r²SCAN predicts that hexagonal DyH₃O₃ has a max. atomic spin moment ms of 4.858 μ_B. rev-vdW-DF2 gives trigonal WReS₃Te in P3m1 a cell volume per atom of 19.3 A^3/atom.